DFT results

According to r2SCAN molecular dynamics, the recoil ejection of SiCl from the surface of (100)-oriented Si slab with a 2×1 reconstruction and every dimer atom singly terminated by Cl (off-normal kick of 25° (from the outward normal, random open azimuth) applied to SiCl as a unit, 9.442 eV, 3 surface Si-Si bonds, Si depth 1.94 Å below the highest atom, 1.18 nm² cell, T = 0 K, single run) has a gain in potential energy (at 11.48 fs) of 1.24 eV, a gain in potential energy (at 24.11 fs) of 3.48 eV, a gain in potential energy (at 39.02 fs) of 5.48 eV, a gain in potential energy (at 58.67 fs) of 6.61 eV, a gain in potential energy (at 83.4 fs) of 6.87 eV and a gain in potential energy (at 111.89 fs) of 7.01 eV.

At the r2SCAN molecular dynamics level, one impact of a neutral 25 eV Ar atom on a-SiO$_{2}$ with OH (reconstructed) (perpendicular impact on a slab at 0 K, lateral offsets of 1.06 Å from O lying 2.2 Å below the uppermost host atom and 1.50 Å from Si lying 2.4 Å below it, depth negative above that atom) (remark: the total energy wasn't well conserved; one trajectory, not a mean; a learned potential made the glass) shows a gain in potential energy (at 1.2 fs) of -0.03 eV, a gain in potential energy (at 7.1 fs) of 0.09 eV, a gain in potential energy (at 13 fs) of 1.09 eV, a gain in potential energy (at 19 fs) of 5.12 eV, a gain in potential energy (at 22.9 fs) of 7.62 eV and a gain in potential energy (at 27.1 fs) of 7.79 eV.

According to r2SCAN molecular dynamics, the recoil ejection of HfF2 from the surface of monoclinic HfO$_{2}$($\bar{1}$11), starting from the bare surface, with 2 F put in place of O at 10.7 per nm² (single trajectory, recoil energy 10.88 eV, whole HfF$_{2}$ group kicked along the outward surface normal, 4 Hf–F bonds to the surface, group's Hf atom 1.63 Å below the topmost atom, 1.31 nm² cell, 0 K) (remark: may be off, as the trajectory didn't conserve energy well) has a gain in potential energy (at 16.85 fs) of 1.04 eV, a gain in potential energy (at 34.72 fs) of 2.45 eV, a gain in potential energy (at 55.72 fs) of 3.73 eV, a gain in potential energy (at 82.72 fs) of 5.38 eV, a gain in potential energy (at 109.72 fs) of 6.12 eV and a gain in potential energy (at 147.46 fs) of 4.53 eV.

At the r2SCAN molecular dynamics level, one impact of a neutral 25 eV Br atom on reconstructed bare β-Si$_{3}$N$_{4}$(0001) (perpendicular impact on a slab at 0 K, lateral offsets of 1.78 Å from N lying 0.8 Å below the uppermost host atom and 0.46 Å from Si lying 1.9 Å below it, depth negative above that atom) (remark: one trajectory, not a mean) shows a gain in potential energy (at 54.4 fs) of 14.70 eV, a gain in potential energy (at 95.7 fs) of 14.39 eV, a gain in potential energy (at 193.9 fs) of 5.40 eV, a gain in potential energy (at 309.4 fs) of 2.54 eV, a gain in potential energy (at 443.6 fs) of 1.68 eV and a gain in potential energy (at 575.5 fs) of 2.36 eV.

According to r2SCAN molecular dynamics, the recoil ejection of GeCl from the surface of initially bare Ge(100), with buckled dimers (p(2×2)), then modified (added HCl: 3.1 per nm²) (kick along the outward normal to the group GeCl as a whole, which has 3 Ge-Ge bonds to the surface and whose Ge lies 2.03 Å below the highest atom, 1.28 nm² cell at 0 K, one trajectory after a recoil of 6.964 eV) has a gain in potential energy (at 16.19 fs) of 0.88 eV, a gain in potential energy (at 31.59 fs) of 2.26 eV, a gain in potential energy (at 51.39 fs) of 3.39 eV, a gain in potential energy (at 73.39 fs) of 3.94 eV, a gain in potential energy (at 97.59 fs) of 4.19 eV and a gain in potential energy (at 128.39 fs) of 4.69 eV.

According to r2SCAN molecular dynamics, the recoil ejection of GaF2 from the surface of rearranged form of amorphous InGaZnO4 with OH, then modified (added HF: 6.9 per nm²) (kick along the outward normal to the group GaF2 as a whole, which has 2 Ga-O bonds to the surface and whose Ga lies 1.08 Å below the highest atom, 1.16 nm² cell at 0 K, one trajectory after a recoil of 11.92 eV) (remark: a learned potential made the glass) has a gain in potential energy (at 151.3 fs) of 9.41 eV.